crystal  space group  system  method  remark  result
vitreous La2Si2O7  -  reaction La-O + H2O → La-OH + H-O of one molecule with one La-O bond, at one 2.36 Å bond picked for a low product, with the attacked La bonded to 7 O, and the leaving O to 3 La at angles of 109° and 110° to the bond, before the molecule comes  r²SCAN+rVV10  a learned potential made the glass  net Bader charge of the lanthanum atom under attack 2.18 e; atoms-in-molecules (AIM) net charge of the leaving oxygen -1.33 e
the reaction Hf(NH2)Cl* → Hf(NH)Cl* + H* on Hf/N-terminated HfN(100)  -  -  optB88-vdW//rev-vdW-DF2  the same calculation in rev-vdW-DF2 missed its lab check; the program warned about an electronic state; the barrier may be too low, as DFT didn't follow the whole path  activation barrier relative to the adsorbed reactant 0.83 eV
the reaction Ta(CH3)3Cl2* + AlI2* → Ta(CH3)3Cl* + AlClI2* on Al-terminated Al3Ta(110)  -  -  harmonic transition-state theory on rev-vdW-DF2  this method missed its lab check on barriers; only an estimate, as no saddle converged  log10(k_rev/s⁻¹) at 300 °C, per site at unit coverages -5.8
hydroxylated (-111) surface of monoclinic ZrO2, with 4.5 bridging OH groups per nm²  -  reaction O-H* + Hf(NMe2)4 → O-Hf(NMe2)3* + HNMe2 (Hf(NMe2)4 = tetrakis(dimethylamido)hafnium) at a full inhibitor layer of aniline (bound by aniline + OH* → C6H6N* + H2O; 2.3 per nm²), 1.33 nm² cell, gas at 10 Pa  transition-state theory on ωB97M-V//r²SCAN+rVV10  not checked against measurements; from a constrained structure, not a true saddle; the top may be a constrained point on the way into the layer; with estimated vibrations  log10(net TOF / s⁻¹) at 150 °C, without competing reactions 2.2; log10(net TOF / s⁻¹) at 250 °C, without competing reactions 1.2; log10(net TOF / s⁻¹) at 350 °C, without competing reactions 0.5
W native oxide, modeled as a-WO3 with 4.1 OH/nm²  -  reaction O-H* + Hf(NMe2)4 → O-Hf(NMe2)3* + HNMe2 (with further changes of bonds; Hf(NMe2)4 = tetrakis(dimethylamido)hafnium), 1.46 nm² cell, gas at 10 Pa  transition-state theory on HSE06-D3(BJ)//r²SCAN+rVV10  r2SCAN+rVV10 missed its lab check on sticking probabilities; an upper limit; from a constrained structure, not a true saddle; includes a surface proton's move; one patch of a glass that a learned potential made; other bonds change too; with estimated vibrations  log10(net TOF / s⁻¹) at 150 °C, without competing reactions 4.1; log10(net TOF / s⁻¹) at 250 °C, without competing reactions 3.5; log10(net TOF / s⁻¹) at 350 °C, without competing reactions 2.2; log10(net TOF / s⁻¹) at 450 °C, without competing reactions 1.1
SiO2(101) (α-cristobalite, 4.9 single silanols/nm²)  -  reaction O-AlEt2* + H → O-AlEt(CH2CH2)* + H2 (hydrogen abstraction by a radical; following O-H* + AlEt3 → O-AlEt2* + C2H6; the grafted Al is bonded to one O and one OH of the surface), 1.63 nm² cell  r²SCAN+rVV10  -  zero-point correction to the barrier height measured from the adsorbed reactants -0.07 eV; ZPE contribution to the barrier height measured from the separated reactants -0.06 eV; reaction zero-point energy change ΔZPE (infinitely separated reactants to infinitely separated products) -0.10 eV
hydrogen-covered silicon (001)-2×1 surface with its in-plane lattice parameter changed by −1.5%  -  reaction SiH2(g) + H* → SiH3* (insertion in a surface bond) at a surface Si atom, 2.29 nm² cell  r²SCAN+rVV10  -  length of the newly formed Si-Si bond in the product 2.33 Å; Si-H bond length of the newly formed bond in the product 1.49 Å
perovskite-phase SrTiO3 with Ce occupying 1 of the Ti sites in 4 formula units  -  stress-free, space group P1  r²SCAN+rVV10  not checked against measurements  effective coordination number (ECoN) of Ce 6; maximum cerium offset with respect to its site in the ideal structure 0.06 Å; average distance from Ti to its bonded neighbors 1.933 Å; minimum first-shell bond length R_min of Ti 1.807 Å; effective coordination number (ECoN) of Ti 5.2; maximum titanium offset with respect to its site in the ideal structure 0.23 Å
gas-phase dissociative electron attachment e⁻ + SiMe2(OEt) → SiMe(OEt) + CH3⁻  -  -  ωB97M-V//ωB97X-D3(BJ)  not checked against measurements  reaction threshold energy from thermochemistry at 0 K 2.02 eV
surface reaction CC(CF3)O_ads → CF3CO_ads + C_ads over Rh(111)  -  -  rev-vdW-DF2  -  C–C distance at the transition state (breaking bond) 2.03 Å; magnitude of the imaginary vibrational wavenumber at the saddle point, slab kept rigid 279 cm-1; Bader charge on the adsorbate in the transition state (net) -0.70 e; change in forward activation energy on including zero-point energy -0.05 eV
single adsorbed ruthenium atom on bare (0001)-oriented theta-TaN terminated by its tantalum plane  -  -  rev-vdW-DF2  -  nearest Ta neighbor distance at the minimum-energy binding site 2.49 Å; height above the topmost atom of the clean surface at the most stable adsorption site 1.85 Å; Bader charge in the ground-state adsorption site -0.80 e; magnitude of the Hirshfeld atomic spin population N↑ − N↓ of the adatom at the minimum-energy site 0.00 μB
the gas-phase dissociation MoCl(NH2) → MoCl + NH2  -  -  B2GP-PLYP-D3(BJ)//ωB97X-D3(BJ)  not checked against measurements  bond cleavage energy at 0 K 3.43 eV
gas-phase silylation reaction TiI4 + Si2Cl6 → Ti(SiCl3)I3 + SiCl3I  -  -  ωB97M-V//ωB97X-D3(BJ)  not checked against measurements  ΔrH(298 K) 59.2 kJ mol⁻¹; Gibbs free energy of reaction at 100 °C and 1 bar 53.9 kJ mol⁻¹; Gibbs free energy of reaction at 200 °C and 1 bar 52.3 kJ mol⁻¹; Gibbs free energy of reaction at 300 °C and 1 bar 50.6 kJ mol⁻¹; Gibbs free energy of reaction at 400 °C and 1 bar 48.9 kJ mol⁻¹
orthorhombic SrAg2  Imma  r2SCAN structure, axes a < b < c  r²SCAN  -  ballistic-limit conductance per cross-sectional area, current crossing the (111) plane 0.425 ×10¹⁵ S/m²
pristine β-Si3N4(0001)  -  surface N atom (bonded to H and 2 Si; 0.3 Å below the adsorbate-free surface's top heavy atom) beside reacted PH3 (split into PH2 (on Si) and H (on N)), coverage 0.67 per nm²  r²SCAN ΔSCF on r²SCAN+rVV10 geometries  its lab check passed, but had no case like this; the surface is metastable, as it has a lower form; other products may be lower  EB(N 1s) (adsorbate-free surface E_vac = 0, calibrated to one experimental line) 404.06 eV; nitrogen 1s core-electron binding energy shift (ΔCEBE) from the same level in the substrate 1.43 eV; ΔBE_initial(N 1s) vs. substrate peak 1.23 eV; final-state term of ΔEB(N 1s) relative to the substrate peak 0.20 eV
an isolated pair of neutral Cl and Ar atoms  -  lowest electronic state found, relative to the separate atoms  scalar-relativistic MP2  not checked against measurements  V(r = 1.1 Å) 55.75 eV; V(r = 1.2 Å) 36.90 eV; V(r = 1.3 Å) 25.28 eV; V(r = 1.4 Å) 18.13 eV; V(r = 1.5 Å) 13.21 eV; V(r = 1.6 Å) 9.387 eV